DFT results

| formula | system | method | remark | quadrupole coupling C_Q of ¹⁷O [MHz] |
|---|---|---|---|---|
| amorphous InGaZnO4 of low density (5.53 g/cm³) | O atom (bonded to 2 In and 2 Zn at 1.95 to 2.28 Å), defect-free, quenched sample 8 | HSE06 on r2SCAN geometries | such values missed their lab check; a learned potential made the glass | 3.16 |